Computed values

- hexagonal Al₆IrSi₂ (P-62m): DFT-r2SCAN colour CIELAB (L*) 83, colour CIELAB (a*) -1, colour CIELAB (b*) -3, colour CIELAB (C*) 4
- monoclinic Ca₂K₂PoO₆ (C2/m): DFT-r2SCAN volume 17.1 Å³ per atom
- monoclinic Ba₅SiO₄Cl₆ (C2/c): r²SCAN shifted to the HSE06 gap onset of direct absorption at 1 per μm 6.59 eV, computed onset above band gap 0.37 eV, onset of direct absorption at 10 per μm 7.10 eV, direct absorption at 589 nm 0.00 per μm, efficiency of an ideal solar cell 0.5 μm thick by direct absorption 0.0 %
- Sr11Cd6Sb12 (C2/m): r²SCAN+rVV10 electrons per atom (filled shells, Cd 4d) 10, band centre from the valence band top (filled shells, Cd 4d) -9.21 eV, electrons per atom (filled shells, Sb 5s) 1.8, band centre from the valence band top (filled shells, Sb 5s) -8.93 eV, electrons per atom (filled shells, Sb 5p) 4.7, band centre from the valence band top (filled shells, Sb 5p) -1.96 eV